{"compound": "Zn2AlTe4", "space_group": "P-42m", "method": "r2SCAN+rVV10", "dip position in the reflection spectrum [nm]": 750, "reflectance at the dip [%]": 8}
{"compound": "orthorhombic Sr3As2O", "space_group": "Pbam, no. 55", "method": "r2SCAN+rVV10", "4s-projected electron count per As site in the occupied bands": 1.7, "occupied As 4s band center relative to the valence band maximum [eV]": -10.16, "4p-projected electron count per As site in the occupied bands": 4.5, "occupied As 4p band center relative to the valence band maximum [eV]": -2.06, "2p-projected electron count per O site in the occupied bands": 5.4, "occupied O 2p band center relative to the valence band maximum [eV]": -2.60}
{"compound": "monoclinic Mg2ZnInGa", "space_group": "P2_1/m, no. 11", "method": "r2SCAN", "bulk modulus [GPa]": 52}
{"compound": "triclinic C15H8ClFO2", "space_group": "P-1, no. 2", "method": "r2SCAN", "r2SCAN gap without SOC [eV]": 2.98}
{"compound": "monoclinic Ra2AcIrO6", "space_group": "C2/m, no. 12", "method": "r2SCAN", "D(EF) with spin-orbit interaction [per eV per atom]": 0.13}
{"compound": "monoclinic EuY3S6", "space_group": "P2_1/m, no. 11", "method": "r2SCAN", "DOS(EF) [per eV per atom]": 0.54}
{"compound": "orthorhombic Sr4Au3In", "space_group": "Pmm2, no. 25", "method": "r2SCAN", "real permittivity ε′ at 633 nm": -5.8, "imaginary dielectric function ε2(633 nm)": 7.5}
{"compound": "monoclinic C22H13F", "space_group": "P2_1, no. 4", "method": "r2SCAN+rVV10", "mean C Bader volume [Å^3]": 10.6, "mean H Bader volume [Å^3]": 6.3, "mean F Bader volume [Å^3]": 14.8}